amorphous HfO$_{2}$ film surface with an areal OH density of 6.7/nm², reaction O-H* + HfCp(NMe2)3 → O-Hf(C5H5)(NMe2)2* + HNMe2 (HfCp(NMe2)3 = (cyclopentadienyl)tris(dimethylamido)hafnium) at a full inhibitor layer of acetylacetone (enol) (bound by Hacac + OH* → C5H7O2* + H2O; 3.3 per nm²), less one molecule per cell,, simulation cell cross-section 1.19 nm² by r2SCAN+rVV10 (remark: not checked against measurements; a surface atom is drawn up, over an unknown barrier; an unconfirmed saddle; one patch of a glass that a learned potential made) → ΔE‡ relative to the separated reactants 0.85 eV, activation energy E$_{a}$ referenced to the adsorbed state 1.59 eV, change in transition-state energy due to the inhibitor (inhibited − uninhibited, most favorable site on each) 2.58 eV
bare (110) face of NiAl, Ga atom (in C4H10Ga; bonded to 2 C, and to 2 Ni and Al of the surface) of reacted GaEt3 (split into C4H10Ga (on Al and Ni) and C2H5 (on Al and Ni)), adsorbate coverage of 1.08 per nm² by PBEsol ΔSCF on r2SCAN+rVV10 geometries (remark: its lab check passed, but had no case like this; its calibration, in a metal, may not carry over; other products may be lower) → Ga 2p3/2 core-level binding energy relative to E$_{F}$ (calibrated against one experimental peak) 1116.03 eV
bare Mo(110), surface Mo atom (bonded to 10 Mo, and to O and 2 N of the adsorbate; level with the adsorbate-free surface's top heavy atom) beside intact adsorbed N2O, coverage 0.89 per nm² by r2SCAN+rVV10 (remark: at best metastable, as a reacted form is lower) → Mo-Mo bond length (min) 2.63 angstrom, Mo-Mo bond length (max) 3.42 angstrom, interatomic distance of the Mo-O bond (substrate to adsorbate) 2.02 angstrom, shortest surface–adsorbate Mo–N distance 2.12 angstrom, distance from Mo to its farthest bonded N neighbour in the adsorbate 2.26 angstrom
gas-phase reaction Rh(acac)(cod) → Rh(cyclo[CH2CH2CHCHCH2CHCHCH])(acac) + H, acac: acetylacetonate, cod: 1,5-cyclooctadiene by a collision-limit estimate on ωB97M(2)//PBE0-D3(BJ) with Lindemann falloff (remark: not checked against measurements) → log10 of the upper-bound rate coefficient in s⁻¹ (300 °C, 100 Pa N$_{2}$ buffer gas) -16.5
polar orthorhombic (Pca21) Hf$_{0.5}$Zr$_{0.5}$O$_{2}$ with Sc on 6.25% of the cation sites and compensating vacancies on 1.56% of the O sites, (001) growth plane, -2% biaxial strain, disorder represented by a single quasi-random Hf$_{15}$Zr$_{15}$Sc$_{2}$O$_{63}$ supercell by r2SCAN+rVV10 → effective number of nearest neighbors of Sc 6.3, average length of bonds to Sc 2.119 angstrom, effective number of nearest neighbors of Hf 6.8, average length of bonds to Hf 2.113 angstrom, effective number of nearest neighbors of Zr 6.7, average length of bonds to Zr 2.126 angstrom
Zr segregated at the Σ3 (112)[1$\bar{1}$0] symmetric tilt grain boundary in fcc Cu, Γ = 1/0.63 atoms/nm² by r²SCAN (remark: this method missed its lab check) → segregation energy at the most stable site, relative to a substitutional site in bulk Cu (negative = favorable segregation) -0.71 eV
bare Ru(0001) vs. methylated a-SiO$_{2}$ as a SiOCH model (2.8 nm⁻² Si-CH$_{3}$, 1.4 nm⁻² OH), initial uptake of bis(2,4-dimethylpentadienyl)ruthenium after the inhibitor acetic acid (100 Pa; a layer with a one-molecule gap in each cell wherever it stays, which leaves SiOCH with none), at 10 Pa precursor by transition-state theory on r2SCAN+rVV10 (no better than guessing on published processes) (remark: this method missed its lab check on sticking probabilities; first steps on ideal surfaces, not a film's selectivity; one patch of a glass that a learned potential made; the slab may have a lower form; this approach missed its lab check on selectivity; uptake on Ru(0001) is rough; uptake on SiOCH may be too low) → log10(R_Ru(0001)/R_SiOCH) for uptake at 150 °C -10.8, log10(R_Ru(0001)/R_SiOCH) for uptake at 250 °C -9.2, log10(R_Ru(0001)/R_SiOCH) for uptake at 350 °C -8.1
gas-phase reaction between Al(CH$_{3}$)$_{2}$Cl and OH yielding Al(CH$_{2}$)(CH$_{3}$)Cl and H$_{2}$O by abstraction by transition-state theory with Eckart tunneling on r2SCAN-D4//ωB97X-D3(BJ) (remark: in ωB97M-V at 300 °C it's limited by collisions, so only an upper bound; overstated, as the saddle lies below the reactants; the pair may be trapped as a complex) → log10 of the high-pressure-limit rate constant (cm³ molecule⁻¹ s⁻¹) at 100 °C -9.2, log10 of the high-pressure-limit rate constant (cm³ molecule⁻¹ s⁻¹) at 200 °C -9.2, log10 of the high-pressure-limit rate constant (cm³ molecule⁻¹ s⁻¹) at 300 °C -9.1, log10 of the high-pressure-limit rate constant (cm³ molecule⁻¹ s⁻¹) at 400 °C -9.1
reduced-density amorphous InGaZnO$_{4}$ (ρ = 5.24 g cm⁻³), O atom (bonded to 2 Ga and 1 Zn at 1.80 to 1.95 Å), defect-free quenched configuration #2 by HSE06 on r2SCAN geometries (remark: such values missed their lab check; a learned potential made the glass) → ¹⁷O quadrupolar coupling constant C_Q 5.19 MHz
α-quartz silicon dioxide, substitutional nitrogen impurity at the oxygen site next to a substitutional phosphorus impurity at the silicon site, charge 0, C1 symmetry, atom: the defect's N, with 1 P and 1 Si as neighbours by r²SCAN → ω$_{E}$ (stiffest axis, all other atoms clamped) 1262 cm-1, Einstein wavenumber along the intermediate principal axis (all other atoms fixed) 510 cm-1, lowest principal Einstein frequency of the atom with the rest of the lattice held fixed 341 cm-1
chlorine-covered silicon (001) 2×1 surface, reaction SiH4(g) + Cl* → H* + SiH3Cl(g) (exchange with a surface group; the two bonds swap partners) at a surface Si atom, periodic surface cell, 2.36 nm² by RPBE//r2SCAN+rVV10 (remark: not checked against measurements) → adsorption energy before reaction (negative if bound) 0.08 eV, reaction energy from separated reactants to separated products -0.19 eV, product-complex energy relative to the separated reactants (products adsorbed, not yet desorbed) 0.84 eV
ordered Hf$_{0.5}$Zr$_{0.5}$O$_{2}$ in No. 65, substitutional boron impurity at the oxygen site, site 4j, neighbors 2 × Hf + 1 × Zr, mean distance 2.10 Å by DD-RSH-CAM (remark: an unsure finite-size correction; a charge may not be stable) → ε(4+/5+) − E$_{v}$ 3.87 eV, E$_{c}$ − ε(4+/5+) 2.58 eV
PtSe$_{2}$ monolayer supported on a polar α-In$_{2}$Se$_{3}$-like Ga$_{2}$Se$_{3}$ monolayer, 1×1 stacked on 1×1, lattice mismatch accommodated by straining the polar layer, when its dipole moment, initially directed away from PtSe$_{2}$, is reversed by HSE06 on r2SCAN+rVV10 geometries (remark: not checked against measurements) → change in valence band alignment (VBM of PtSe$_{2}$ referenced to the polar layer's VBM) -1.350 eV, change in the average electrostatic potential at the PtSe$_{2}$ atoms relative to that at the polar-layer atoms 1.326 V
monoclinic (P21/c) Hf0.5Zr0.5O2 with Sb on 18.8% of the cation sites and compensating vacancies on 4.69% of the O sites, stress-free, one quasi-random Hf13Zr13Sb6O61 cell by GGA-PBEsol (remark: not checked against measurements) → energy relative to the polar orthorhombic Pca2_1 phase -7.7 meV per formula unit
breaking of the Ge-Sn bond in a cluster model of GeSn, Ge(OH)$_{3}$-SnH$_{3}$, on reaction with HF in the aqueous phase, associative pathway, 3 additional explicit waters, etchant concentration 1 mol/L by LC-ωPBE-D3(BJ)/SMD//B3LYP-D4 (remark: this method missed its lab check; the change with temperature is unreliable) → base-10 logarithm of the per-bond Eyring rate in s⁻¹ at 80 °C and an etchant concentration of 1 mol L⁻¹ -10.1
bare (100) face of TiN, reaction MoO2Cl2 → MoO2Cl* + Cl* at a full inhibitor layer of thiophene (bound by thiophene → C4H3S* + ½ H2; 3.9 per nm²), less one molecule per cell,, 1.78 nm² periodic slab, gas held at 10 Pa by transition-state theory on r2SCAN+rVV10 (remark: not checked against measurements; the inhibitors move aside, over an unknown barrier; with estimated vibrations) → Arrhenius activation energy of the surface reaction starting from the adsorbed state at 400 °C 0.86 eV, log₁₀ of the Arrhenius prefactor for the surface reaction starting from the adsorbed state, in s⁻¹, at 400 °C 13.2, log10(k/s⁻¹) from the adsorbed state at 400 °C 6.8, log10 of the reverse rate constant in s⁻¹ at 400 °C 8.7